## Ba3Sn5 (Cmcm), +3% biaxial strain in the (001) plane
SG4 results
total energy per atom referenced to zero strain: 12.41 meV atom⁻¹
direction-averaged in-plane stress σip (positive for tension): 1.922 GPa

## rhombohedral CsReF6 (R-3)
PBEsol+SOC results
net magnetization: 0.23 μ_B/atom